First-principles data

crystal; symmetry; system; functional; result
Ba3SrAu4; Im-3m; -; DFT (PBEsol); density of states within about 0.4 eV of the Fermi level 0.708 states/eV per atom
V11Mo; Immm; -; vdW-DF3-opt2; density of states within about 0.4 eV of the Fermi level 1.546 states/eV per atom
Nb7Ru6B8; P6/m; Ga_B center (6-fold site), 1 of 16 replaced; optB88-vdW; density of states within about 0.4 eV of the Fermi level 0.449 states/eV per atom
Zr2PtGa3; P63/mmc; neutral V_Pt center, supercell of 36 atoms; N12; density of states within about 0.4 eV of the Fermi level 0.816 states/eV per atom
TaSi2C3; Cm; neutral Si_i center, supercell of 36 atoms; DFT (r2SCAN); density of states within about 0.4 eV of the Fermi level 0.168 states/eV per atom
MoCuAl4; P4/mmm; Co_Cu center, 1 of 4 replaced; r2SCAN+rVV10; density of states within about 0.4 eV of the Fermi level 0.517 states/eV per atom
Pt8AgAu; P2/m; -; vdW-DF-cx; density of states within about 0.4 eV of the Fermi level 1.242 states/eV per atom
Sr5Pd2Sn; Fmmm; -; DFT (r2SCAN); density of states within about 0.4 eV of the Fermi level 0.563 states/eV per atom
Mg3Y3PtPd2; P31m; Zn_Mg center, 1 of 9 replaced; DFT (r2SCAN); density of states within about 0.4 eV of the Fermi level 0.678 states/eV per atom
ScZr2Zn3; P4/mmm; -; vdW-DF3-opt1; density of states within about 0.4 eV of the Fermi level 0.778 states/eV per atom
ZnNi2Se4; I41/amd; -; hybrid DFT (HSE06); density of states within about 0.4 eV of the Fermi level 0.525 states/eV per atom
Fe2Co7Si3; Immm; -; DFT (r2SCAN); "density of states within about 0.4 eV of the Fermi level 0.288 states/eV per atom; spin polarisation near the Fermi level 15.34 %; shear modulus (Hill average) 118.0 GPa; Young's modulus (Hill average) 303.6 GPa; largest spin moment on one atom 3.023 μB; energy of mixing from Fe3Si and Co3Si in the Fm-3m structure -136.7 meV/atom"
Ba2MgZn3Ga4; P-4m2; neutral Ba_i center, supercell of 30 atoms; DFT (r2SCAN); density of states within about 0.4 eV of the Fermi level 0.407 states/eV per atom
Ga3B15P16O2; Cm; intermediate pair configuration; hybrid DFT (HSE06); density of states within about 0.4 eV of the Fermi level 0.002 states/eV per atom
Ta2W3Mo2; C2/m; neutral V_Ta center, supercell of 28 atoms; DFT (PBEsol); density of states within about 0.4 eV of the Fermi level 0.597 states/eV per atom
SrCaIr2Si2; P4mm; -; OFR2; density of states within about 0.4 eV of the Fermi level 0.463 states/eV per atom